{"formula": "AlBiO3", "sg": "No. 167", "xc": "PW91", "calculated band gap [eV]": 2.35}
{"formula": "AlAgCl2Br2", "sg": "No. 8", "xc": "HSE06 hybrid DFT", "calculated band gap [eV]": 3.75}
{"formula": "cinnabar-type CdTe", "case": "on the lattice of HgTe", "xc": "PBE0@PBE", "calculated band gap [eV]": 1.54, "expt.": "unstrained CdTe (phase not stated): band gap 1.44 eV (298 K, one of two polymorphs)"}
{"formula": "NiAgF4", "sg": "No. 65", "xc": "WC", "calculated band gap [eV]": 0.00}
{"formula": "Ca2CdSnF8", "sg": "P4mm", "xc": "DFT-LDA", "calculated band gap [eV]": 2.08}
{"formula": "ZrSi2O6", "sg": "No. 21", "case": "at 2 GPa", "xc": "HSE06 hybrid DFT", "calculated band gap [eV]": 6.76}
{"formula": "Zr3CN2", "sg": "P-3m1", "case": "-1.5% biaxial strain in the (11-20) plane", "xc": "rev-vdW-DF2", "calculated band gap [eV]": 0.00}
{"formula": "SnCu2GeO4", "sg": "No. 8", "xc": "rev-vdW-DF2", "calculated band gap [eV]": 0.00}